Computed values

According to DFT (PBEsol), RuZr2BaGe (P4/nmm, #129) has a volume per atom of 24.9 A^3/atom. At the HSE06 hybrid DFT level, TiMnO4 (P21/c, #14) shows a volume per atom of 9.7 A^3/atom.